First-principles data

r²SCAN+rVV10 run on SiHCl₃ adsorbed on a bare CoSi₂(111) slab with a Si-Co-Si surface trilayer, coverage 0.91 per nm², intact (remark: not checked against measurements; at best metastable, as a reacted form is lower in r2SCAN+rVV10) finished: adsorption energy (negative if bound) = -0.40 eV
HSE06-D3(BJ)//r²SCAN+rVV10 run on amorphous SiO2 with 4.1 OH per nm², reaction [C5H13O2Si]* + Ru(tmm)(CO)3 → [C5H13O2Si]Ru(tmm)(CO)2* + CO (Ru(tmm)(CO)3 = tricarbonyl(trimethylenemethane)ruthenium) at a full inhibitor layer of trimethoxy(propyl)silane (bound by Si(nPr)(OMe)3 + H* → SiC5H13O2* + CH4O; 2.8 per nm²), 1.45 nm² cell (remark: not checked against measurements; one patch of a glass that a learned potential made; the separated products may be too high; the slab has a lower form) finished: reaction energy (from the separated reactants to the separated products) = 1.36 eV
LAK on r²SCAN geometries run on amorphous In-Ga-Zn oxide (In:Ga:Zn = 2:1:3), In atom (neighbours O at 2.11, 2.12, 2.15, 2.21, 2.25 and 2.39 Å; nearest metal Zn at 2.93 Å; 5.15 Å from the defect) at an O vacancy (charge +1; the missing O was bonded to 1 In, 1 Ga and 2 Zn; nearest metals Ga at 1.8 Å, Zn at 2.2 Å, Zn at 2.3 Å, In at 2.5 Å and Zn at 3.5 Å) (remark: a learned potential made the glass; this form is never the stable one in HSE06) finished: net s spin on the atom (in its PAW sphere) = 0.001 electrons, net p spin on the atom (in its PAW sphere) = 0.001 electrons, net d spin on the atom (in its PAW sphere) = 0.001 electrons
ωB97M-V//ωB97X-D3(BJ) run on the gas-phase dissociation AlMe(NH2)⁺ → AlMe + NH2⁺ (remark: not checked against measurements) finished: dissociation energy at 0 K = 7.71 eV
r²SCAN+rVV10 run on tetragonal P42/nmc ZrO₂ with Ga substituting 12.5% of the cation sites and charge-compensating vacancies on 3.12% of the O sites, clamped to the polar phase's (111) plane at +2% biaxial strain, in its own lowest orientation, one quasi-random Zr28Ga4O62 cell (remark: the tetragonal cell is distorted, and is tetragonal only on average) finished: mean Bader charge of Ga = 1.98 e, mean Bader charge of Zr = 2.69 e, mean Bader charge of O = -1.34 e
transition-state theory on HSE06-D3(BJ)//r²SCAN+rVV10 run on 2×1-reconstructed Ge(100) with SH and H sharing each dimer and no alternation of the SH side along the row, reaction S-H* + MoO2Cl2 → S-MoO2Cl* + HCl (first ligand exchange), 1.28 nm² cell (remark: r2SCAN+rVV10 missed its lab check on barriers) finished: log10 of the rate constant of crossing the barrier in s⁻¹ (from the adsorbed state, 300 °C) = 6.7, log10 of the rate constant of crossing the barrier in s⁻¹ (from the adsorbed state, 400 °C) = 7.5
rev-vdW-DF2 run on reaction Mo((CH3)3CN)2(N(CH3)2)2* → Mo((CH3)3CN)2(CH3NCH2)(N(CH3)2)* + H* on Mo(111) (remark: this method missed its lab check) finished: activation barrier from the adsorbed reactant = 0.12 eV, energy of the transition state relative to the gas-phase reactant = -4.65 eV
hybrid DFT (HSE06) run on an N vacancy near the interface of Si2N2O on Si(001), 0.4 Å into the Si from interface 2, at a site bonded to 3 Si (remark: one site in one model) finished: net spin moment (charge state -1) = 0.00 μB, shortest distance across the vacancy, Si-Si (charge state -1) = 2.45 Å
ωB97M-V//ωB97X-D3(BJ) run on gas-phase dissociative ionization e⁻ + RhMe3 → RhMe2⁺ + CH3 + 2 e⁻ (remark: not checked against measurements; a ground state's spin is unsure) finished: thermochemical threshold energy at 0 K = 10.40 eV
hybrid DFT (HSE06) run on wurtzite gallium nitride (P6₃mc), diffusion of interstitial tin, path: the lowest for long-range travel within one plane, charge +2 (remark: not checked against measurements) finished: migration barrier = 1.28 eV
rev-vdW-DF2 run on CH₃CH₂C on N-terminated ε-TaN(10-11) finished: shortest bond from adsorbate C to surface Ta = 2.20 Å, longest C-C bond length within the adsorbate = 1.53 Å, longest C-H bond length within the adsorbate = 1.12 Å
rev-vdW-DF2 run on interstitial N atom beneath the Ru(0001) surface, the most weakly bound atom of an adsorbed layer of 5.2 N atoms/nm² (3 per cell), with the others left on the surface, most stable site up to 2.15 Å deep finished: height of N above the clean surface's top atoms = -1.09 Å, distance from N to the nearest Ru = 1.84 Å, distance from N to the nearest other N of the layer = 3.04 Å, Bader charge of N = -0.86 e
ωB97X-D3(BJ) run on product complex (PC) of WCl₅(g) + Si(NH₂)₃(g) → WCl₄(g) + SiCl(NH₂)₃(g), triplet; second reactant: a molecular model of a K centre, which is a threefold Si with an unpaired electron; surface modeled: silicon nitride finished: W-Cl distance (bond that the reaction breaks) = 5.20 Å, W-Cl Mayer bond order (bond that the reaction breaks) = 0.00, Si-Cl distance (bond that the reaction forms) = 2.06 Å, Si-Cl Mayer bond order (bond that the reaction forms) = 1.18
DLPNO-CCSD(T)/CBS//B3LYP-D4 plus ωB97M-V/SMD solvation run on H₂O₂ + Si(OH)₃(NHSiH₃) → SiH₃(NH₂) + Si(OH)₃(OOH) (in water), undissociated molecules at 1 mol/L in pure water, no explicit solvent (remark: checked against only a few measurements) finished: Gibbs energy of reaction at 25 °C = -13.6 kJ/mol
DFT (r2SCAN) run on amorphous In-Ga-Zn oxide (In:Ga:Zn = 2:1:2), O atom (bonded to 1 In and 3 Ga; 3.34 Å from the defect) at interstitial H (charge +1; as a hydroxyl; nearest metals Ga at 2.3 Å, Zn at 2.4 Å, Ga at 2.5 Å, Ga at 2.9 Å and In at 3.3 Å) (remark: not checked against measurements; a learned potential made the glass; includes a lasting rearrangement of the glass; without the cell's charged background, about 0.2 eV higher per unit of positive charge; with the core hole its sign may differ) finished: initial-state O 1s binding-energy shift (relative to its element's mean in the defect-free film) = 0.42 eV, initial-state O 1s binding-energy shift (relative to the same atom without the defect) = 0.02 eV
binary-encounter-Bethe (BEB) theory on Hartree-Fock orbitals with an ωB97M-V threshold run on gaseous Sn(OMe)4, name: tetramethoxotin (remark: not checked against measurements) finished: total electron-impact ionization cross section at 100 eV = 20.1 Å², total electron-impact ionization cross section at 200 eV = 16.6 Å², total electron-impact ionization cross section at 500 eV = 10.0 Å², total electron-impact ionization cross section at 1000 eV = 6.16 Å²
optB88-vdW//rev-vdW-DF2 run on reaction Ta(CH3NCH2)(N(CH3)2)* → Ta(N(CH3)2)* + CH3NCH2* on Si-terminated TaSi2(10-12) (remark: this method puts whole depositions too far uphill) finished: reaction energy (each species adsorbed separately) = 0.11 eV
r²SCAN+rVV10 run on single Ir adatom on unpassivated W-terminated WC(0001) finished: distance to the nearest W atom (at its lowest site) = 2.49 Å, height above the clean surface's outermost atom (at its lowest site) = 1.85 Å, Bader charge (at its lowest site) = -0.84 e, magnitude of its Hirshfeld spin moment (at its lowest site) = 0.42 μB
ωB97X-D3(BJ) run on gaseous CH2FCF3⁺, doublet, cation of: 1,1,1,2-tetrafluoroethane finished: Hirshfeld spin population on the CH2 group = 0.36, Hirshfeld spin population on the C atom that bears no H = 0.23
optB88-vdW//r²SCAN+rVV10 run on clean (111) surface of copper, reaction [C5H7O2]* + HfCpCl3 → Cl* + [C5H7O2]Hf(C5H5)Cl2* (HfCpCl3 = trichloro(cyclopentadienyl)hafnium) at a full inhibitor layer of acetylacetone (enol) (bound by Hacac → C5H7O2* + ½ H2; 2.7 per nm²), 1.48 nm² cell (remark: not checked against measurements; a product has no bond to the surface, and might desorb) finished: reaction energy (from the separated reactants to the adsorbed products) = -2.11 eV
DFT (r2SCAN) run on In-Zn-O in the amorphous phase (In:Zn at. ratio 5:1), O atom (bonded to 4 In; 2.73 Å from the defect) at interstitial H (charge -1; as H on metal; nearest metals In at 1.9 Å, In at 2.3 Å, Zn at 2.6 Å, Zn at 2.9 Å and In at 3.2 Å) (remark: such values missed their lab check; a learned potential made the glass; usually not the lowest form at this charge) finished: quadrupole coupling C_Q of ¹⁷O = -1.89 MHz, field-gradient asymmetry η = 0.60
PBEsol (partly with r²SCAN force constants) + T-matrix and Boltzmann transport run on wurtzite zinc oxide, silicon substituting for zinc, charge +2, no free-carrier scattering, 1e20 defects/cm³ (remark: the same calculation in r2SCAN missed its lab check on dopants that give free carriers; the defect's scattering is probably a little low) finished: mean phonon-defect scattering rate from the force-constant change alone (1.5 THz) = 1.7 ns⁻¹, mean phonon-defect scattering rate from the force-constant change alone (2 THz) = 6.0 ns⁻¹, mean phonon-defect scattering rate from the force-constant change alone (3 THz) = 61 ns⁻¹, mean phonon-defect scattering rate from the force-constant change alone (4 THz) = 68 ns⁻¹
PBEsol (partly with r²SCAN force constants) + T-matrix and Boltzmann transport run on 4H-silicon carbide, gallium substituting for carbon, 4H polytype, hexagonal (h) C site, charge +1, 2 unpaired electrons, no free-carrier scattering, averaged over directions (remark: the same calculation in r2SCAN missed its lab check on dopants that give free carriers; the defect's scattering is probably a little low; leaves out scattering by the defect's spin or reorientation; from a small supercell, whose images affect the defect strongly; sensitive to a small gap between the defect's levels) finished: lattice thermal conductivity at 300 K (1e17 defects/cm³) = 419 W/(m K), lattice thermal conductivity at 300 K (1e18 defects/cm³) = 380 W/(m K), lattice thermal conductivity at 300 K (1e19 defects/cm³) = 267 W/(m K), lattice thermal conductivity at 300 K (1e20 defects/cm³) = 124 W/(m K)
DFT (PBEsol) run on wurtzite AlN doped with Zn on 12.5% of cation sites and charge-compensated by vacancies on 4.17% of the N sites, stress-free, one quasi-random Al42Zn6N46 cell, uniform polarization reversal through the layered hexagonal structure (remark: the same calculation in r2SCAN+rVV10 missed its lab check; real films switch at far lower fields) finished: intrinsic coercive field from the path's steepest slope (forward) = 26.4 MV/cm, intrinsic coercive field from the path's steepest slope (backward) = 24.8 MV/cm
DFT (r2SCAN) run on antipolar Pbca HfO₂ co-doped with 6.25% Al and 3.12% Ce on the cation sublattice and charge-compensated by 1.56% vacancies on the O sublattice, stress-free, one quasi-random Hf29Al2CeO63 cell (remark: not checked against measurements) finished: energy relative to the polar Pca21 phase = -5.4 meV per formula unit
HSE06 on r²SCAN geometries run on low-density non-crystalline InGaZnO₄ (mass density 5.24 g/cm³), O atom (neighbours Ga at 1.85 Å (which has 4 O), In at 2.16 Å (6 O), In at 2.24 Å (6 O), Zn at 2.30 Å (4 O); 2.74 Å from the defect) at interstitial H (charge 0; as H on metal; nearest metals Zn at 1.8 Å, In at 2.7 Å, In at 3.0 Å, Zn at 3.4 Å and Zn at 3.5 Å) (remark: a learned potential made the glass; this form is never the stable one in HSE06) finished: isotropic ¹⁷O hyperfine coupling = -18.0 MHz, principal ¹⁷O hyperfine value (smallest in size) = -7.3 MHz, principal ¹⁷O hyperfine value (middle in size) = -7.6 MHz, principal ¹⁷O hyperfine value (largest in size) = -39.2 MHz
r²SCAN+rVV10 run on F₂ adsorbate on NH₂/NH-terminated β-Si₃N₄(0001) (6.0 NH₂ nm⁻², 6.0 NH nm⁻²), coverage 0.67 per nm², reacted: split into NH2F (with NH2 from the surface, unbound) and F (on Si), 1 F-F bond opened finished: net Bader charge on the adsorbate's original atoms = -1.29 e, vacuum level shift on adsorption = 0.63 eV
HSE06 ΔSCF on r²SCAN+rVV10 geometries run on bare monoclinic ZrO2(-111), S atom (in SH; bonded to H, and to Zr of the surface) of reacted H2S (split into SH (on Zr) and H (on O)), coverage 0.75 per nm² (remark: not checked against measurements; other products may be lower) finished: core-level S 2p3/2 binding-energy shift (relative to S bonded to 2 H in gaseous H2S) = -3.57 eV
RPBE on r²SCAN geometries run on zirconium diboride (P6/mmm), vacancy-assisted molybdenum migration, on Zr's site, paired with a vacancy of Zr (remark: not checked against measurements; may not be converged with the cell's size) finished: solute-vacancy binding energy (positive if they attract) = 0.60 eV
DFT (r2SCAN) run on monoclinic (P21/c) Hf₀.₅Zr₀.₅O₂ where Y and Ga occupy 3.12% and 3.12% of the cation sites and compensating vacancies occupy 1.56% of the O sites, stress-free, one quasi-random Hf15Zr15YGaO63 cell finished: mean static permittivity (at fixed strain) = 18.8, lowest principal static permittivity (at fixed strain) = 16.2, middle principal static permittivity (at fixed strain) = 19.5, highest principal static permittivity (at fixed strain) = 20.8
PBE0-D3(BJ)//ωB97X-D3(BJ) run on gaseous Al(MeCp)Me, name: methyl(methylcyclopentadienyl)aluminium (remark: not checked against measurements) finished: vertical ionization energy = 6.04 eV, adiabatic ionization energy = 4.95 eV, vertical electron affinity = 0.18 eV, adiabatic electron affinity (the anion is rearranged) = 0.90 eV, anion vertical detachment energy (the anion is rearranged) = 1.82 eV
rev-vdW-DF2 run on pristine (110) facet of W, ordered monolayer of the phosphonic acid C4H11O3P (R-PO(OH)2 → RPO3* + H2, R = butyl) (remark: not checked against measurements; a small difference, which magnifies errors) finished: reaction energy per added molecule (on going from 3.54 to 4.04 per nm², negative if favourable) = -3.8 eV, reaction energy per added molecule (on going from 4.04 to 4.72 per nm², negative if favourable) = -3.8 eV